With PBEsol at r2SCAN's lattice, we obtain for a pair made of a Ga-site vacancy and H in an interstitial position in zinc blende gallium arsenide in F-43m (q = -2, C3v) a d(H–As) at the defect (64-atom host supercell, 1 k-point) of 1.541 angstrom.